HISS run on an O vacancy with added 2 F near the interface of orthorhombic HfO2(100) on amorphous SiO2, 0.7 Å into the orthorhombic HfO2 from interface 1 (remark: one site in one model; a lower state of another sort isn't counted; includes a wider rearrangement of the stack; not checked against measurements) finished: E_B (positive = exothermic binding) from 2 atomic F, same charge +2 on both sides of the reaction = 6.22 eV, binding energy (positive if bound) relative to 2 free F atoms (Fermi level at the VBM of orthorhombic HfO2) = 6.22 eV, binding energy (positive if bound) relative to 2 free F atoms (Fermi level at mid-gap of orthorhombic HfO2) = 8.40 eV
HSE06 hybrid DFT run on V_N–2F complex near the interface of SiO2 on the polar GaN faces, 1.3 Å inside GaN from interface 1, SiO2/GaN on the (0001) Ga face (remark: one site in one model; the defect moves or rebonds away from this site; not checked against measurements) finished: E_B (positive = exothermic binding) from 2 atomic F, same charge +1 on both sides of the reaction = 8.89 eV
HISS run on V_N–2F complex near the Al2SiO5/GaN(0001) interface, 1.5 Å inside GaN from interface 1, Al2SiO5/GaN on the (0001) Ga face (remark: one site in one model; not checked against measurements) finished: E_bind (positive = bound) referenced to 2 F atoms in vacuum, E_F = E_C of GaN = 8.30 eV
HSE06 hybrid DFT run on O vacancy with added 2 F near the interface of SiO2 on Si(001) (model 2), located in Si, interface 1 at a distance of 0.8 Å (remark: one site in one model; not checked against measurements) finished: E_B (positive = exothermic binding) from 2 atomic F, same charge 0 on both sides of the reaction = 8.73 eV, binding energy of 2 F atoms with respect to free atoms, positive for bound, Fermi level at the Si valence-band edge = 8.73 eV, binding energy relative to 2 free F atoms (positive if bound), Fermi level at mid-gap of Si = 8.73 eV, energy gained on binding 2 isolated fluorine atoms, Fermi level at the CBM of Si = 8.73 eV